Co4HfZrSi4 (space group Cmmm) was studied in WC, where its density of states N(E) averaged over approximately E_F ± 0.4 eV equals 0.568 states/eV per atom.

Within PBE, HfTaPd2Si4 (space group Pm) (under -1% of biaxial strain in the (100) plane (on the ordered crystal's own axes)) is found to have a density of states N(E) averaged over approximately E_F ± 0.4 eV of 0.379 states/eV per atom.

Within PBEsol, the point defect P_C (site 5 of 6) in NbSiC2 (space group P3m1) (on 1 of 18 sublattice sites) is found to have a density of states N(E) averaged over approximately E_F ± 0.4 eV of 0.190 states/eV per atom.

Within PBEsol, CdB4Sn (space group Pmmm) is found to have a density of states N(E) averaged over approximately E_F ± 0.4 eV of 0.258 states/eV per atom.

Within r²SCAN, the point defect Cd_Ga in MgSc2Ga2 (space group P4/mbm) (x_Cd = 25%) (remark: doubtful: it relaxed to a cell whose proportions differ from the given one's by over 8%) is found to have a density of states N(E) averaged over approximately E_F ± 0.4 eV of 0.669 states/eV per atom.

Within LDA, the neutral point defect C_i in Ti6CN5 (space group P-1) (24-atom supercell) is found to have a density of states N(E) averaged over approximately E_F ± 0.4 eV of 0.390 states/eV per atom.

HfZrTi2VN5 (space group Imm2) was studied in vdW-DF-cx, where its density of states N(E) averaged over approximately E_F ± 0.4 eV equals 0.511 states/eV per atom, its electron spin polarization in an energy window around E_F equals 8.90 % and its largest on-site spin moment equals 0.524 Bohr magnetons.

HfZrCu2Si4 (space group P4mm) was studied in LDA (remark: doubtful), where its density of states N(E) averaged over approximately E_F ± 0.4 eV equals 0.347 states/eV per atom.

The neutral point defect Va_Pd in B2 AlPd (space group Pm-3m) (32-atom supercell) was studied in PBEsol, where its density of states N(E) averaged over approximately E_F ± 0.4 eV equals 0.325 states/eV per atom.

Within LDA, HfTeSe (space group P3m1) is found to have a density of states N(E) averaged over approximately E_F ± 0.4 eV of 0.235 states/eV per atom.

Within PBEsol, HfAl (space group P4/mmm) is found to have a density of states N(E) averaged over approximately E_F ± 0.4 eV of 0.713 states/eV per atom.

Mo4AlS8 (space group I-4m2) was studied in PBEsol, where its density of states N(E) averaged over approximately E_F ± 0.4 eV equals 0.522 states/eV per atom.

Pt2SSeTe2 (space group Pm) was studied in r²SCAN, where its density of states N(E) averaged over approximately E_F ± 0.4 eV equals 0.301 states/eV per atom.

The point defect Sb_S (next to 5 S, 2 W and 2 Zr) in ZrWS4 (space group Pc) (x_Sb = 12.5%) was studied in PBE+SOC, where its density of states N(E) averaged over approximately E_F ± 0.4 eV equals 0.490 states/eV per atom.

Within LDA, the neutral point defect Va_O (next to 2 Nb) in Sr2TiNbO6 (space group P4/mmm) (30-atom supercell) is found to have a density of states N(E) averaged over approximately E_F ± 0.4 eV of 0.268 states/eV per atom.

Within PBE, the point defect Ga_Li in Li (space group P-3m1) (on 1 of 72 sublattice sites) is found to have a density of states N(E) averaged over approximately E_F ± 0.4 eV of 0.459 states/eV per atom.

Within r²SCAN, the point defect Ni_Be in antifluorite Be2B (on 1 of 32 sublattice sites) is found to have a density of states N(E) averaged over approximately E_F ± 0.4 eV of 0.225 states/eV per atom.

As substituting for S (next to 3 Ta) in TaNbS4 (space group P-6m2) (1 in 16) was studied in LDA, where its density of states N(E) averaged over approximately E_F ± 0.4 eV equals 0.646 states/eV per atom.

The neutral point defect Va_Ti in TiPt2Se6 (space group P-3m1) (36-atom supercell) was studied in optB88-vdW, where its density of states N(E) averaged over approximately E_F ± 0.4 eV equals 0.299 states/eV per atom.

Within r²SCAN, Sb substituting for Nb in WNbO4 (space group P-6m2) (1 in 4) is found to have a density of states N(E) averaged over approximately E_F ± 0.4 eV of 0.255 states/eV per atom.

Hf6Al2CN (space group C2/m) was studied in r²SCAN, where its density of states N(E) averaged over approximately E_F ± 0.4 eV equals 0.485 states/eV per atom.

The neutral point defect Va_S (site 8 of 8) in NbW2MoS8 (space group P3m1) (36-atom supercell) was studied in PBE+D3(BJ) (remark: doubtful), where its density of states N(E) averaged over approximately E_F ± 0.4 eV equals 0.241 states/eV per atom.

Within PBEsol, Zr2ScN3 (space group Immm) is found to have a density of states N(E) averaged over approximately E_F ± 0.4 eV of 0.260 states/eV per atom, a direction-averaged ω_p of 7.022 eV, a ⟨ρλ⟩ (orientational average) of 9.356 10⁻¹⁶ Ω m² and a mixing energy relative to ZrN and ScN in the Fm-3m structure of -36.20 meV per atom.

Within PBE+D3(BJ), Br substituting for S in NbWS2Se2 (space group P-6m2) (1 in 8) is found to have a density of states N(E) averaged over approximately E_F ± 0.4 eV of 0.450 states/eV per atom.